Computed values

* rhombohedral Sr2TiBiS6 [R-3]: MACE-MPA-0 (machine-learned potential) formation energy -1.17 eV/atom
* tetragonal MgCu2HfTe4 [I-42m]: PET-OMat-S+D3(BJ) (machine-learned potential) formation energy -0.32 eV/atom
* Y2Ga2Ti2N [I4/mmm]: PBEsol formation energy 0.02 eV/atom
* tetragonal Ba2ScTaO6 [P4/mmm]: r2SCAN formation energy -3.47 eV/atom
* monoclinic YSc2In2N5 [C2/m]: PBEsol formation energy -1.13 eV/atom
* rhombohedral La2Co2Ga [R-3m]: LDA formation energy -0.17 eV/atom
* rhombohedral Cd2Zn5S7 [R3m]: PBEsol formation energy -0.73 eV/atom
* orthorhombic Sb3SeS [Cmcm]: r2SCAN (remark: doubtful: it includes the strain energy of another functional's geometry) formation energy 0.13 eV/atom
* orthorhombic IrGa2O6 [Pnnm]: PBEsol formation energy -1.31 eV/atom
* tetragonal ZnAl2SnN4 [I-42m]: PET-MAD-S 1.6 (machine-learned potential) formation energy -0.87 eV/atom
* tetragonal La2Ni2SnSiAs2 [P4mm]: r²SCAN-L formation energy -0.87 eV/atom
* RhSBr [P3m1]: r²SCAN+rVV10 formation energy -0.70 eV/atom
* monoclinic MoIrCo [P2_1/m]: PBEsol formation energy -0.18 eV/atom
* orthorhombic CuIn3Bi3 [Fmm2]: LDA (remark: doubtful: it includes the strain energy of another functional's geometry) formation energy 0.13 eV/atom
* monoclinic Cs3KAg2As2 [Pm]: TPSS formation energy -0.34 eV/atom
* LaW2SiGeC [P4mm]: vdW-DF2 formation energy -0.24 eV/atom